DFT results

Calculations on N substituting for O in Mg2ZrO4 (space group I-42d) (12.5% N) with HSE06@PBE (remark: doubtful) yield a calculated largest energy gap near the Fermi level of 2.553 eV.